First-principles data

Sn-doped InGaZnO4 (R3m, 25% of In sites substituted, 3.1×10²¹ cm⁻³), layered Ga/Zn ordering, periodically repeated neutral impurities, r2SCAN lattice of the pure host crystal, spin-orbit coupling not included by LAK on r2SCAN geometries (remark: the same calculation in HSE06 missed its lab check) => Burstein–Moss shift ΔEBM (undoped host, rigid bands, same electron concentration) 1.960 eV, optical mass m_opt of the unperturbed host bands filled to the same electron concentration 0.646 m₀, unscreened Drude plasma frequency of the pure host with equivalent rigid-band electron doping 2.56 eV
gaseous CH2FCF2, name: 1,1,2-trifluoroethyl radical by B2GP-PLYP-D3(BJ)//ωB97X-D3(BJ) => adiabatic ionization potential 8.33 eV